Calculated properties

the reaction Ti(N(CH3)2)2N* + H* → Ti(N(CH3)2)N* + HN(CH3)2* on N/Ti-terminated TiN(100); r2SCAN+rVV10//rev-vdW-DF2 (remark: this method puts whole depositions too far uphill); reaction energy (each species adsorbed separately) 1.12 eV